According to DFT-LDA, Sb2Te3 (Pnma) (+3% biaxial strain in the (100) plane, other dimensions held) has a ΔE vs. the undeformed cell of 14.38 meV/atom and an average in-plane stress (tensile positive) of 2.181 GPa. According to r2SCAN+D3(BJ), trigonal PtSb₂ (platinum diantimonide) (P31m, no. 157) (on the lattice of PtBi2) has a mean NN distance of 2.695 angstrom and a mean distance between the antimony site and the 3 closest atoms of 2.713 angstrom.